crystal & system & theory & remark & result \\
\hline
Si-Si bond of Si(OH)-Si at a corner of an H-terminated ten-atom silicon cluster (a (111) surface model), oxidized by the ClO⁻ anion in water & +3 explicit H2O, 1 M etchant, 1-step oxidation & ωB97M-V/C-PCM//B3LYP-D4 & this method missed its lab check; the change with temperature is unreliable; only the oxidant's O transfer was searched, and its Cl transfer may be much faster & log10 of the pseudo-first-order Eyring rate constant per bond in s⁻¹ at 80 °C and 1 mol/L etchant 5.8 \\
the aqueous cleavage of the Sn-O bond of Sn(OH)-OSnOH (a cluster model of SnO) by F⁻ & 3 further explicit waters, etchant at 1 mol/L, a path on which the metal first binds the new group & PBE0-D3(BJ)/SMD//B3LYP-D4 & this method missed its lab check; the change with temperature is unreliable; the metal has fewer neighbors than in many solids, so may react far more easily than its film; the metal may hold too few waters; ωB97M-V's barriers on metals are below measured ones; forms with a further bridge, which can be much lower, were left out & log10 of the pseudo-first-order Eyring rate constant per bond in s⁻¹ at 80 °C and 1 mol/L etchant 8.6 \\
aqueous oxidation of the Ge-H bond of Ge(GeH3)3-H (a cluster model of germanium) by H2O2 with F⁻ & 1 mol dm⁻³ preassociated etchant, 3 further water molecules treated explicitly, oxidation in one elementary step & ωB97M-V/C-PCM//B3LYP-D4 & this method missed its lab check; the change with temperature is unreliable; B3LYP-D4 and ωB97M-V disagree, so the saddle may be misplaced; probably too high, as this functional overestimates saddles with a long O-O bond; ωB97M-V's barriers for Ge and SiGe are far above those from measured etch rates & decadic logarithm of the Eyring–Polanyi rate per bond in s⁻¹ at 80 °C with the pre-formed etchant complex at 1 mol dm⁻³ -12.9 \\
SiH(GeH3)2–OH + H3O⁺(aq) (Si–O acid hydrolysis, SiGe cluster model) & with 3 extra explicit water molecules and 1 M etchant, via an associative route & ωB97M-V/C-PCM//B3LYP-D4 & this method missed its lab check; the change with temperature is unreliable; probably too high, as the hydronium must stay beside the bond & log10 of the pseudo-first-order Eyring rate constant per bond in s⁻¹ at 80 °C and 1 mol/L etchant 3.5; log10 of the pseudo-first-order Eyring rate constant per bond in s⁻¹ at 160 °C and 1 mol/L etchant 3.5 \\
the aqueous cleavage of the Ge-Si bond of GeH(SiH3)2-SiH3 (a cluster model of SiGe) by water (helped by NH3) & 3 further explicit waters, etchant at 1 mol/L, direct path with no adduct & LC-ωPBE-D3(BJ)/SMD//B3LYP-D4 & this method missed its lab check; the change with temperature is unreliable; ωB97M-V's barriers for Ge and SiGe are far above those from measured etch rates & log10 of the pseudo-first-order Eyring rate constant per bond in s⁻¹ at 80 °C and 1 mol/L etchant -16.5 \\
H2SO5-induced oxidation in water of the Si–Ge linkage in a Si(GeH3)(OH)2–GeH3 cluster representing SiGe & microsolvated by 3 additional waters, 1 M etchant with its components preassociated, oxidation via a stepwise route & LC-ωPBE-D3(BJ)/SMD//B3LYP-D4 & this method missed its lab check; the change with temperature is unreliable; ωB97M-V's barriers for Ge and SiGe are far above those from measured etch rates & decadic logarithm of the Eyring–Polanyi rate per bond in s⁻¹ at 80 °C with the pre-formed etchant complex at 1 mol dm⁻³ -1.9; decadic logarithm of the Eyring–Polanyi rate per bond in s⁻¹ at 130 °C with the pre-formed etchant complex at 1 mol dm⁻³ -1.3 \\
the aqueous cleavage of the Ge-O bond of Ge(OGeH3)2(OH)-OGeH3 (a cluster model of GeO2) by H2O2 (keeping its O-O bond) & 3 further explicit waters, etchant at 1 mol/L, associative path & r2SCAN-D4/SMD//B3LYP-D4 & this method missed its lab check; the change with temperature is unreliable & log10 of the pseudo-first-order Eyring rate constant per bond in s⁻¹ at 80 °C and 1 mol/L etchant 4.7 \\
H3PO4-promoted Si–N hydrolysis of the silicon nitride model cluster Si(OH)3-NH2 in water & with 3 extra explicit water molecules and 1 M etchant, via an associative route & LC-ωPBE-D3(BJ)/SMD//B3LYP-D4 & this method missed its lab check; the change with temperature is unreliable; another of the molecules may react from a side branch more easily; ωB97M-V's Si-N barriers are far below those from measured etch rates & log10 of the pseudo-first-order Eyring rate constant per bond in s⁻¹ at 80 °C and 1 mol/L etchant 7.8; log10 of the pseudo-first-order Eyring rate constant per bond in s⁻¹ at 160 °C and 1 mol/L etchant 6.9 \\
Si-Si bond cleavage in SiH(SiH3)2-SiH3 (a cluster model of silicon) by OH⁻ in aqueous solution & associative path, 1 extra explicit water, 1 M etchant & PBE0-D3(BJ)/SMD//B3LYP-D4 & this method missed its lab check; the change with temperature is unreliable; with so few waters the barrier may be far off & log10 of the pseudo-first-order Eyring rate constant per bond in s⁻¹ at 80 °C and 1 mol/L etchant 5.9 \\
aqueous-phase scission of the zirconium–oxygen bond in Zr(OH)3-OZr(OH)3 (a molecular model for ZrO2) by H3PO4 & plus 3 explicit H2O, etchant conc. 1 M, route beginning with attachment of the incoming group to the metal & LC-ωPBE-D3(BJ)/SMD//B3LYP-D4 & this method missed its lab check; the change with temperature is unreliable; the metal has fewer neighbors than in many solids, so may react far more easily than its film; the metal may hold too few waters; ωB97M-V's barriers on metals are below measured ones; forms with a further bridge, which can be much lower, were left out & log10 of the pseudo-first-order Eyring rate constant per bond in s⁻¹ at 80 °C and 1 mol/L etchant 4.7; log10 of the pseudo-first-order Eyring rate constant per bond in s⁻¹ at 160 °C and 1 mol/L etchant 6.3 \\
aqueous-phase scission of the germanium–oxygen bond in GeH(SiH3)2-OH (a molecular model for SiGe) by HCl & associative route in 1 M pre-associated etchant with 3 extra explicit solvent waters & ωB97M-V/C-PCM//B3LYP-D4 & this method missed its lab check; the change with temperature is unreliable & decadic logarithm of the Eyring–Polanyi rate per bond in s⁻¹ at 80 °C with the pre-formed etchant complex at 1 mol dm⁻³ 9.1 \\
cleavage of the Ta–N bond in TaO(OH)2-NHTaO(OH)2 by HO2⁻ in aqueous solution, the O-O bond of the attacking HO2⁻ staying whole, TaO(OH)2-NHTaO(OH)2 modelling oxidized Ta nitride surfaces & plus 3 explicit H2O, etchant conc. 1 M, route beginning with attachment of the incoming group to the metal & PBE0-D3(BJ)/SMD//B3LYP-D4 & this method missed its lab check; the change with temperature is unreliable; the metal has fewer neighbors than in many solids, so may react far more easily than its film; the metal may hold too few waters; ωB97M-V's barriers on metals are below measured ones; forms with a further bridge, which can be much lower, were left out & log10 of the pseudo-first-order Eyring rate constant per bond in s⁻¹ at 80 °C and 1 mol/L etchant 3.3 \\
aqueous cleavage of the In-O bond of In(OH)2(H2O)-OSn(OH)3 (a cluster model of an oxide of In, Ga, Zn or Sn, such as IGZO or ITO) by H2O2 (keeping its O-O bond) & plus 3 explicit H2O, etchant conc. 1 M, route beginning with attachment of the incoming group to the metal & r2SCAN-D4/SMD//B3LYP-D4 & this method missed its lab check; the change with temperature is unreliable; the metal has fewer neighbors than in many solids, so may react far more easily than its film; the metal may hold too few waters; ωB97M-V's barriers on metals are below measured ones; forms with a further bridge, which can be much lower, were left out & log10 of the pseudo-first-order Eyring rate constant per bond in s⁻¹ at 80 °C and 1 mol/L etchant 5.6 \\
the aqueous cleavage of the Zn-O bond of Zn(OH)(H2O)2-OZn(OH)(H2O)2 (a cluster model of an oxide of In, Ga, Zn or Sn, such as IGZO or ITO) by HF2⁻ & 3 further explicit waters, etchant at 1 mol/L, a path on which the metal first binds the new group & PBE0-D3(BJ)/SMD//B3LYP-D4 & this method missed its lab check; the change with temperature is unreliable; the metal has fewer neighbors than in many solids, so may react far more easily than its film; the metal may hold too few waters; ωB97M-V's barriers on metals are below measured ones; forms with a further bridge, which can be much lower, were left out & log10 of the pseudo-first-order Eyring rate constant per bond in s⁻¹ at 80 °C and 1 mol/L etchant 5.1 \\
reaction in which aqueous acid, as H3O⁺, hydrolyzes the Ge–N bond of a GeF3-NH2 cluster mimicking an oxidized germanium nitride surface & with 3 extra explicit water molecules and 1 M etchant, via an associative route & ωB97M-V/C-PCM//B3LYP-D4 & this method missed its lab check; the change with temperature is unreliable & log10 of the pseudo-first-order Eyring rate constant per bond in s⁻¹ at 80 °C and 1 mol/L etchant -3.7; log10 of the pseudo-first-order Eyring rate constant per bond in s⁻¹ at 160 °C and 1 mol/L etchant -0.6 \\
aqueous cleavage of the Sn-O bond of SnF3-OSi(OH)3 (a cluster model of a silicate of Sn) by water & neat H₂O, hydrolytic route, 3 added explicit H₂O & LC-ωPBE-D3(BJ)/SMD//B3LYP-D4 & this method missed its lab check; the change with temperature is unreliable; the metal has fewer neighbors than in many solids, so may react far more easily than its film; the metal may hold too few waters; ωB97M-V's barriers on metals are below measured ones; forms with a further bridge, which can be much lower, were left out & log10(k_Eyring/s⁻¹) per bond at 80 °C in pure water 2.3; log10(k_Eyring/s⁻¹) per bond at 160 °C in pure water 4.3 \\
wet-etch step in which aqueous F⁻ breaks the Ge-O bond of the SiGe cluster model GeH2(SiH3)-OH & with 3 extra explicit water molecules and 1 M etchant, via an associative route & LC-ωPBE-D3(BJ)/SMD//B3LYP-D4 & this method missed its lab check; the change with temperature is unreliable; rough, as its top isn't a saddle & log10 of the pseudo-first-order Eyring rate constant per bond in s⁻¹ at 80 °C and 1 mol/L etchant -1.9 \\
aqueous-phase scission of the germanium–oxygen bond in Ge(OH)3-OGe(OH)3 (a molecular model for GeO2) by the OH⁻ ion & with 2 extra explicit water molecules and 1 M etchant, via an associative route & PBE0-D3(BJ)/SMD//B3LYP-D4 & this method missed its lab check; the change with temperature is unreliable & log10 of the pseudo-first-order Eyring rate constant per bond in s⁻¹ at 80 °C and 1 mol/L etchant 8.2 \\
breaking of the Si-N bond by HF2⁻(aq) in SiN_x modeled as the cluster Si(OH)3-NH2 & with 2 extra explicit water molecules and 1 M etchant, via an associative route & PBE0-D3(BJ)/SMD//B3LYP-D4 & this method missed its lab check; the change with temperature is unreliable; ωB97M-V's Si-N barriers are far below those from measured etch rates & log10 of the pseudo-first-order Eyring rate constant per bond in s⁻¹ at 80 °C and 1 mol/L etchant 5.5 \\
cleavage of the Si–Br bond in SiH2(SiH3)–Br (a cluster model of halogen-etched silicon) by HF in aqueous solution & with 3 extra explicit water molecules and 1 M etchant, via an associative route & DLPNO-CCSD(T)/CBS//B3LYP-D4 plus ωB97M-V/SMD solvation & this method missed its lab check; rough, as its top isn't a saddle & log10 of the pseudo-first-order Eyring rate constant per bond in s⁻¹ at 25 °C and 1 mol/L etchant 6.5 \\
Si–Si bond oxidation in SiF3-SiH3 (Si cluster model) by aqueous ClO⁻ & microsolvated by 3 additional H2O, c(etchant) = 1 mol/L, oxidation in multiple steps & LC-ωPBE-D3(BJ)/SMD//B3LYP-D4 & this method missed its lab check; the change with temperature is unreliable; only the oxidant's O transfer was searched, and its Cl transfer may be much faster & log10 of the pseudo-first-order Eyring rate constant per bond in s⁻¹ at 80 °C and 1 mol/L etchant 3.1 \\
the aqueous oxidation of the Ga-As bond of Ga(OH)2(H2O)-AsH2 (a cluster model of GaAs) by H2O2 & 1 further explicit water, etchant at 1 mol/L, multistep oxidation & r2SCAN-D4/SMD//B3LYP-D4 & this method missed its lab check; the change with temperature is unreliable; B3LYP-D4 and ωB97M-V disagree, so the saddle may be misplaced; the metal has fewer neighbors than in many solids, so may react far more easily than its film; the metal may hold too few waters; ωB97M-V's barriers on metals are below measured ones & log10 of the pseudo-first-order Eyring rate constant per bond in s⁻¹ at 80 °C and 1 mol/L etchant 1.9 \\
aqueous Si–C bond cleavage in the low-k SiCOH model cluster Si(OH)F2–CH3 by H2O with the assistance of ethylenediamine & with 3 extra explicit water molecules and 1 M etchant, via an associative route & r2SCAN-D4/SMD//B3LYP-D4 & this method missed its lab check; the change with temperature is unreliable & log10 of the pseudo-first-order Eyring rate constant per bond in s⁻¹ at 80 °C and 1 mol/L etchant -6.9 \\
aqueous cleavage of the Si-N bond of Si(SiH3)2(NH2)-NHSiH3 (a cluster model of silicon-rich nitride) by F⁻ & with 3 extra explicit water molecules and 1 M etchant, via an associative route & PBE0-D3(BJ)/SMD//B3LYP-D4 & this method missed its lab check; the change with temperature is unreliable; rough, as its top isn't a saddle; ωB97M-V's Si-N barriers are far below those from measured etch rates & log10 of the pseudo-first-order Eyring rate constant per bond in s⁻¹ at 80 °C and 1 mol/L etchant -1.1 \\
the aqueous cleavage of the In-O bond of In(OH)2(H2O)-OZn(OH)(H2O)2 (a cluster model of an oxide of In, Ga, Zn or Sn, such as IGZO or ITO) by oxalic acid & 3 further explicit waters, etchant at 1 mol/L, a path on which the metal first binds the new group & ωB97M-V/C-PCM//B3LYP-D4 & this method missed its lab check; the change with temperature is unreliable; the metal has fewer neighbors than in many solids, so may react far more easily than its film; the metal may hold too few waters; ωB97M-V's barriers on metals are below measured ones; forms with a further bridge, which can be much lower, were left out & log10 of the pseudo-first-order Eyring rate constant per bond in s⁻¹ at 80 °C and 1 mol/L etchant 5.0 \\
the aqueous cleavage of the B-N bond of B(NH2)(OH)-NHB(NH2)2 (a cluster model of boron nitride) by HF with H3O⁺ & 3 further explicit waters, etchant at 1 mol/L, its parts already together, associative path & ωB97M-V/SMD//B3LYP-D4 & this method missed its lab check; probably overstates the barrier, as another protonated group would leave first; rough, as its top isn't a saddle & decadic logarithm of the Eyring–Polanyi rate per bond in s⁻¹ at 25 °C with the pre-formed etchant complex at 1 mol dm⁻³ 1.0 \\
aqueous silicon–hydrogen bond oxidation in the SiH2(SiH3)–H cluster model of Si with H2SO5 as the oxidizer & 1 mol dm⁻³ preassociated etchant, 3 further water molecules treated explicitly, oxidation in one elementary step & ωB97M-V/C-PCM//B3LYP-D4 & this method missed its lab check; the change with temperature is unreliable; B3LYP-D4 and ωB97M-V disagree, so the saddle may be misplaced; probably too high, as this functional overestimates saddles with a long O-O bond & decadic logarithm of the Eyring–Polanyi rate per bond in s⁻¹ at 80 °C with the pre-formed etchant complex at 1 mol dm⁻³ -9.7; decadic logarithm of the Eyring–Polanyi rate per bond in s⁻¹ at 130 °C with the pre-formed etchant complex at 1 mol dm⁻³ -7.7 \\
aqueous-phase scission of the silicon–oxygen bond in Si(OH)3-OSi(OH)3 (a molecular model for SiO2) by HF & associative path, 1 extra explicit water, 1 M etchant & ωB97M-V/C-PCM//B3LYP-D4 & this method missed its lab check; the change with temperature is unreliable & log10 of the pseudo-first-order Eyring rate constant per bond in s⁻¹ at 80 °C and 1 mol/L etchant 0.6 \\
oxidative attack of H2O2 together with HCl on the Si–Si bond of the silicon model cluster SiH2(OH)-SiH3 in water & microsolvated by 3 additional waters, 1 M etchant with its components preassociated, oxidation via a stepwise route & r2SCAN-D4/SMD//B3LYP-D4 & this method missed its lab check; the change with temperature is unreliable & decadic logarithm of the Eyring–Polanyi rate per bond in s⁻¹ at 80 °C with the pre-formed etchant complex at 1 mol dm⁻³ 4.1 \\
hydrolysis of the Si–N bond in the SiCN cluster model SiF3-N(CH3)SiH3 by H2O in aqueous solution & associative reaction in pure water with 3 more waters included explicitly & DLPNO-CCSD(T)/CBS//B3LYP-D4 plus ωB97M-V/SMD solvation & this method missed its lab check; the change with temperature is unreliable; ωB97M-V's Si-N barriers are far below those from measured etch rates & log10(k_Eyring/s⁻¹) per bond at 80 °C in pure water 3.3; log10(k_Eyring/s⁻¹) per bond at 160 °C in pure water 3.5 \\
oxidation of the Si–Ge bond in the SiGe cluster model SiH2(GeH3)-GeH3 by HO2⁻ in water & microsolvated by 2 additional H2O, c(etchant) = 1 mol/L, oxidation in multiple steps & PBE0-D3(BJ)/SMD//B3LYP-D4 & this method missed its lab check; the change with temperature is unreliable; ωB97M-V's barriers for Ge and SiGe are far above those from measured etch rates & log10 of the pseudo-first-order Eyring rate constant per bond in s⁻¹ at 80 °C and 1 mol/L etchant 4.5 \\
wet-etch step in which aqueous F⁻ breaks the Si-Ge bond of the SiGe cluster model SiH2(OH)-Ge(SiH3)3 & with 3 extra explicit water molecules and 1 M etchant, via an associative route & r2SCAN-D4/SMD//B3LYP-D4 & this method missed its lab check; the change with temperature is unreliable; ωB97M-V's barriers for Ge and SiGe are far above those from measured etch rates & log10 of the pseudo-first-order Eyring rate constant per bond in s⁻¹ at 80 °C and 1 mol/L etchant 6.4 \\